Calculated properties

orthorhombic Pd<sub>5</sub>Au<sub>2</sub>Cu (Pbam, #55), neutral V<sub>Cu</sub> defect, 32 atoms per supercell by r2SCAN -> mean radial displacement of the defect's first coordination shell (positive outward) -0.011 Å, largest displacement magnitude among host-lattice atoms 0.072 Å
trigonal Ca<sub>3</sub>PdGa<sub>3</sub>Ge<sub>2</sub> (P31m, #157), neutral Pd<sub>Ge</sub> defect, 54 atoms per supercell by r2SCAN -> mean radial displacement of the defect's first coordination shell (positive outward) -0.022 Å, largest displacement magnitude among host-lattice atoms 0.072 Å
tetragonal Al<sub>2</sub>S<sub>3</sub> (I4<sub>1</sub>md, #109), neutral Al<sub>S</sub> defect (2-fold site), 40 atoms per supercell by HSE06 -> mean radial displacement of the defect's first coordination shell (positive outward) 0.094 Å, largest displacement magnitude among host-lattice atoms 0.187 Å
BaPdSnSi2 (I4mm), neutral Pd-on-Si antisite, 25-atom cell by r2SCAN -> mean radial displacement of the defect's first coordination shell (positive outward) 0.086 Å, largest displacement magnitude among host-lattice atoms 0.212 Å
orthorhombic Co<sub>7</sub>Ni<sub>5</sub> (Pmm2, #25), neutral V<sub>Ni</sub> defect (next to 5 Co and 7 Ni), 36 atoms per supercell by PBEsol -> mean radial displacement of the defect's first coordination shell (positive outward) -0.023 Å, largest displacement magnitude among host-lattice atoms 0.034 Å
rhombohedral Pd<sub>4</sub>Ag (R-3m, #166), neutral V<sub>Pd</sub> defect (next to 12 Pd), 35 atoms per supercell by r2SCAN -> mean radial displacement of the defect's first coordination shell (positive outward) -0.047 Å, largest displacement magnitude among host-lattice atoms 0.065 Å
tetragonal MgNi<sub>9</sub>Sb<sub>2</sub> (P4/mmm, #123), neutral V<sub>Sb</sub> defect, 48 atoms per supercell by PBEsol -> mean radial displacement of the defect's first coordination shell (positive outward) -0.084 Å, largest displacement magnitude among host-lattice atoms 0.114 Å
rhombohedral MgLa<sub>2</sub>VO<sub>6</sub> (R-3, #148), neutral Mg<sub>La</sub> defect, 30 atoms per supercell by r2SCAN -> mean radial displacement of the defect's first coordination shell (positive outward) -0.272 Å, largest displacement magnitude among host-lattice atoms 0.293 Å